Computed values

Compound & Case & Method & Remark & Cu 2p3/2 binding energy (referenced to the Fermi level, calibrated to one measured line) [eV] & Cu 2p3/2 relative binding energy (substrate line set to zero) [eV] \\
\hline
bare Cu(111) & surface Cu atom (bonded to 9 Cu, and to N of the adsorbate; 0.1 Å above the adsorbate-free surface's top heavy atom) beside intact adsorbed SiH2(NMe2)2, coverage 1.14 per nm² & PBEsol ΔSCF on r2SCAN+rVV10 geometries & its lab check passed, but had no case like this & 932.59 & -0.22 \\